Computed values

Within GGA-PBE, the Mo₂PdPt₃(110) surface (Pmm2, #25) (4.5 Å thick) is found to have a DOS near EF (about ±0.2 eV) of 0.838 states/eV per atom. Within GGA-PBEsol, the SbSe₄V(110) surface (Imma, #74) (7.7 Å thick) (remark: doubtful) is found to have a DOS near EF (about ±0.2 eV) of 0.408 states/eV per atom. Within rev-vdW-DF2, CdI2-type PtSe₂ is found to have a DOS near EF (about ±0.2 eV) of 0.212 states/eV per atom. P₂Ru₂Y (I4/mmm, #139) was studied in AM05, where its DOS near EF (about ±0.2 eV) equals 0.364 states/eV per atom. A nanosheet of HfS₂Se₂Sn (P2/m, #10) (1 monolayer) was studied in PBE+D3(BJ) (remark: doubtful), where its DOS near EF (about ±0.2 eV) equals 0.127 states/eV per atom. Within GGA-PBE, a (001)-oriented film of CTi (about 9 Å thick, with zirconium in place of the outermost titanium) is found to have a DOS near EF (about ±0.2 eV) of 0.211 states/eV per atom. NbSi₄Ti (F222, #22) was studied in GGA-PBEsol, where its DOS near EF (about ±0.2 eV) equals 0.254 states/eV per atom. the FeMnTe₂(101̄0) surface (P3̄m1, #164) (10.8 Å thick) was studied in GGA-PBE (remark: doubtful), where its DOS near EF (about ±0.2 eV) equals 0.699 states/eV per atom and its spin polarisation near the Fermi level equals -7.34 %. A (100)-oriented film of Ge₂NiPd (approximately 9 Å thick, indexed in the ordered unit cell, with Ir on the outermost Ni sites) was studied in GGA-PBE, where its DOS near EF (about ±0.2 eV) equals 0.534 states/eV per atom. Within GGA-PBE, a (001) film of Au (about 10 Å thick) is found to have a DOS near EF (about ±0.2 eV) of 0.313 states/eV per atom. A (001)-oriented film of InTe (about 9 Å thick, with gallium in place of the outermost indium) was studied in GGA-PBE, where its DOS near EF (about ±0.2 eV) equals 0.532 states/eV per atom. A nanosheet of Te₂Zr (P3̄m1, #164) (4 monolayers) was studied in optB88-vdW, where its DOS near EF (about ±0.2 eV) equals 0.328 states/eV per atom. CInNZr (P4/mmm, #123) was studied in LDA, where its DOS near EF (about ±0.2 eV) equals 0.215 states/eV per atom and its Fermi velocity averaged over the Fermi surface equals 7.409 10⁵ m/s. the As₂Mo(100) surface (C2/m, #12) (11.8 Å thick) was studied in r²SCAN, where its DOS near EF (about ±0.2 eV) equals 0.527 states/eV per atom. CuScAsCl (R3m) was studied in PBE+D3(BJ), where its DOS near EF (about ±0.2 eV) equals 0.671 states/eV per atom, its Fermi velocity averaged over the Fermi surface equals 2.914 10⁵ m/s, its spin polarisation near the Fermi level equals 17.14 % and its maximum atom-resolved spin moment equals 0.208 μB. Bi₂Ni₃Sn₂ (C2/m, #12) was studied in GGA-PBEsol, where its DOS near EF (about ±0.2 eV) equals 0.471 states/eV per atom.